Relaxed structures from a DFT study of the reaction BH2* → BH* + H* (decomposition of an adsorbed fragment; the group's H moves to a surface Si atom that is three or more bonds from its site, and its B atom bonds to a surface Si atom that is two bonds from its site) at the two atoms of one dimer (Si-BH2 and Si-H) on otherwise clean Si(001)-2×1, strained by +3.0% in its plane

They can include metastable forms and reference structures, such as a clean host or a free molecule. Learned potentials proposed many of the starting structures, and made any amorphous part.

A slab (BH35Si112), relaxed in r2SCAN+rVV10 with the first 64 atoms held:
148
Lattice="15.836 0 0 0 15.836 0 0 0 22.5" pbc="T T F"
H 1.98 0.826 6
H 5.939 0.826 6
H 9.898 0.826 6
H 13.857 0.826 6
H 1.98 3.134 6
H 5.939 3.134 6
H 9.898 3.134 6
H 13.857 3.134 6
H 1.98 4.785 6
H 5.939 4.785 6
H 9.898 4.785 6
H 13.857 4.785 6
H 1.98 7.093 6
H 5.939 7.093 6
H 9.898 7.093 6
H 13.857 7.093 6
H 1.98 8.744 6
H 5.939 8.744 6
H 9.898 8.744 6
H 13.857 8.744 6
H 1.98 11.052 6
H 5.939 11.052 6
H 9.898 11.052 6
H 13.857 11.052 6
H 1.98 12.703 6
H 5.939 12.703 6
H 9.898 12.703 6
H 13.857 12.703 6
H 1.98 15.011 6
H 5.939 15.011 6
H 9.898 15.011 6
H 13.857 15.011 6
Si 1.98 1.98 6.943
Si 5.939 1.98 6.943
Si 9.898 1.98 6.943
Si 13.857 1.98 6.943
Si 1.98 5.939 6.943
Si 5.939 5.939 6.943
Si 9.898 5.939 6.943
Si 13.857 5.939 6.943
Si 1.98 9.898 6.943
Si 5.939 9.898 6.943
Si 9.898 9.898 6.943
Si 13.857 9.898 6.943
Si 1.98 13.857 6.943
Si 5.939 13.857 6.943
Si 9.898 13.857 6.943
Si 13.857 13.857 6.943
Si 0 1.98 8.273
Si 3.959 1.98 8.273
Si 7.918 1.98 8.273
Si 11.877 1.98 8.273
Si 0 5.939 8.273
Si 3.959 5.939 8.273
Si 7.918 5.939 8.273
Si 11.877 5.939 8.273
Si 0 9.898 8.273
Si 3.959 9.898 8.273
Si 7.918 9.898 8.273
Si 11.877 9.898 8.273
Si 0 13.857 8.273
Si 3.959 13.857 8.273
Si 7.918 13.857 8.273
Si 11.877 13.857 8.273
Si 15.811 0 9.608
Si 3.989 3.964 9.616
Si 7.878 3.966 9.621
Si 11.872 3.97 9.619
Si 15.78 3.961 9.594
Si 3.999 7.909 9.573
Si 7.9 7.918 9.59
Si 11.938 7.913 9.588
Si 15.823 7.916 9.597
Si 3.969 11.887 9.587
Si 7.881 11.878 9.599
Si 11.917 11.882 9.58
Si 15.793 11.88 9.584
Si 4.019 15.833 9.605
Si 7.898 15.831 9.613
Si 11.891 15.826 9.628
Si 2.007 0.002 10.822
Si 1.95 3.96 10.82
Si 2.01 7.915 10.818
Si 9.929 7.919 10.803
Si 1.954 11.88 10.818
Si 9.915 11.875 10.804
Si 9.865 4.004 10.898
Si 9.88 15.794 10.9
Si 13.831 3.966 11.022
Si 5.933 7.897 10.979
Si 13.886 7.916 11.021
Si 5.905 11.899 10.998
Si 13.857 11.879 11.002
Si 13.86 15.831 11.04
Si 5.935 3.972 11.069
Si 5.964 15.825 11.052
Si 9.995 9.897 12.028
Si 1.974 1.982 12.106
Si 1.976 5.938 12.105
Si 1.993 9.897 12.097
Si 1.978 13.857 12.105
Si 9.852 1.981 12.151
Si 9.855 6.007 12.173
Si 9.858 13.789 12.174
Si 5.878 9.889 12.284
Si 5.936 1.972 12.44
Si 13.863 1.99 12.407
Si 13.864 5.94 12.413
Si 5.941 5.98 12.449
Si 13.903 9.907 12.379
Si 5.944 13.834 12.449
Si 13.865 13.836 12.412
Si 8.027 9.895 13.276
Si 11.806 9.9 13.542
Si 3.823 1.883 13.624
Si 11.758 1.983 13.609
Si 0.126 2.084 13.625
Si 0.128 5.84 13.626
Si 3.824 6.048 13.624
Si 11.763 6.03 13.622
Si 3.846 9.797 13.609
Si 0.147 9.998 13.608
Si 0.131 13.746 13.623
Si 11.766 13.76 13.622
Si 3.827 13.954 13.621
Si 8.026 1.985 13.671
Si 8.025 6.077 13.727
Si 8.025 13.72 13.727
Si 2.949 3.966 14.334
Si 1.015 7.919 14.325
Si 2.958 11.873 14.322
Si 0.996 15.833 14.327
Si 10.823 4.012 14.351
Si 10.841 15.785 14.353
Si 8.611 4.014 14.798
Si 11.127 8.006 14.769
Si 8.733 8.153 14.826
Si 8.728 11.64 14.825
Si 11.122 11.79 14.773
Si 8.628 15.786 14.773
Si 3.217 0 14.972
Si 0.722 3.962 14.989
Si 3.239 7.928 14.982
Si 0.734 11.867 14.983
B 7.92 9.896 15.411
H 6.742 9.893 15.638
H 11.651 8.025 16.167
H 11.641 11.768 16.172

A slab (BH35Si112), relaxed in r2SCAN+rVV10 with the first 64 atoms held:
148
Lattice="15.836 0 0 0 15.836 0 0 0 22.5" pbc="T T F"
H 1.98 0.826 6
H 5.939 0.826 6
H 9.898 0.826 6
H 13.857 0.826 6
H 1.98 3.134 6
H 5.939 3.134 6
H 9.898 3.134 6
H 13.857 3.134 6
H 1.98 4.785 6
H 5.939 4.785 6
H 9.898 4.785 6
H 13.857 4.785 6
H 1.98 7.093 6
H 5.939 7.093 6
H 9.898 7.093 6
H 13.857 7.093 6
H 1.98 8.744 6
H 5.939 8.744 6
H 9.898 8.744 6
H 13.857 8.744 6
H 1.98 11.052 6
H 5.939 11.052 6
H 9.898 11.052 6
H 13.857 11.052 6
H 1.98 12.703 6
H 5.939 12.703 6
H 9.898 12.703 6
H 13.857 12.703 6
H 1.98 15.011 6
H 5.939 15.011 6
H 9.898 15.011 6
H 13.857 15.011 6
Si 1.98 1.98 6.943
Si 5.939 1.98 6.943
Si 9.898 1.98 6.943
Si 13.857 1.98 6.943
Si 1.98 5.939 6.943
Si 5.939 5.939 6.943
Si 9.898 5.939 6.943
Si 13.857 5.939 6.943
Si 1.98 9.898 6.943
Si 5.939 9.898 6.943
Si 9.898 9.898 6.943
Si 13.857 9.898 6.943
Si 1.98 13.857 6.943
Si 5.939 13.857 6.943
Si 9.898 13.857 6.943
Si 13.857 13.857 6.943
Si 0 1.98 8.273
Si 3.959 1.98 8.273
Si 7.918 1.98 8.273
Si 11.877 1.98 8.273
Si 0 5.939 8.273
Si 3.959 5.939 8.273
Si 7.918 5.939 8.273
Si 11.877 5.939 8.273
Si 0 9.898 8.273
Si 3.959 9.898 8.273
Si 7.918 9.898 8.273
Si 11.877 9.898 8.273
Si 0 13.857 8.273
Si 3.959 13.857 8.273
Si 7.918 13.857 8.273
Si 11.877 13.857 8.273
Si 4.008 0 9.595
Si 15.807 0 9.605
Si 3.978 3.96 9.608
Si 7.871 3.965 9.616
Si 11.872 3.969 9.615
Si 15.777 3.96 9.591
Si 4.013 7.919 9.587
Si 7.903 7.919 9.595
Si 11.945 7.91 9.584
Si 15.824 7.919 9.604
Si 3.983 11.877 9.6
Si 7.883 11.877 9.604
Si 11.924 11.885 9.575
Si 15.794 11.876 9.59
Si 7.891 15.832 9.607
Si 11.89 15.827 9.624
Si 2 0.002 10.821
Si 1.944 3.96 10.819
Si 2.015 7.919 10.822
Si 9.939 7.913 10.793
Si 1.958 11.875 10.821
Si 9.925 11.88 10.793
Si 9.862 3.999 10.887
Si 9.876 15.797 10.888
Si 5.947 0 11.032
Si 5.917 3.961 11.05
Si 13.829 3.964 11.017
Si 5.951 7.92 11.013
Si 13.881 7.922 11.031
Si 5.922 11.876 11.031
Si 13.853 11.874 11.012
Si 13.857 15.833 11.036
Si 10.023 9.897 11.997
Si 1.966 1.982 12.105
Si 9.839 1.981 12.14
Si 1.969 5.939 12.103
Si 1.998 9.898 12.11
Si 1.969 13.856 12.101
Si 9.85 5.999 12.162
Si 9.852 13.796 12.161
Si 5.925 1.971 12.43
Si 13.856 1.991 12.404
Si 13.859 5.936 12.408
Si 5.912 5.961 12.416
Si 5.943 9.889 12.398
Si 13.869 9.907 12.409
Si 13.86 13.841 12.405
Si 5.914 13.854 12.416
Si 8.161 9.897 13.367
Si 3.816 1.88 13.62
Si 11.747 1.984 13.603
Si 0.117 2.085 13.623
Si 0.121 5.841 13.622
Si 3.814 6.041 13.621
Si 11.762 6.017 13.62
Si 3.849 9.795 13.64
Si 11.763 9.901 13.59
Si 0.136 9.997 13.615
Si 0.122 13.75 13.618
Si 11.763 13.775 13.617
Si 3.814 13.955 13.615
Si 8.015 1.978 13.659
Si 7.979 6.015 13.664
Si 7.981 13.786 13.665
Si 0.989 0 14.324
Si 2.94 3.961 14.331
Si 10.784 4.007 14.321
Si 1.004 7.919 14.331
Si 2.955 11.872 14.333
Si 10.795 15.79 14.317
Si 8.574 4 14.814
Si 8.662 8.028 14.837
Si 11.077 7.951 14.787
Si 8.656 11.767 14.834
Si 11.071 11.847 14.789
Si 8.586 15.797 14.816
Si 3.21 -0.001 14.968
Si 0.714 3.963 14.984
Si 3.227 7.915 14.987
Si 0.729 11.873 14.975
B 8.44 9.898 15.496
H 9.6 9.898 15.827
H 11.594 7.98 16.187
H 11.583 11.818 16.191
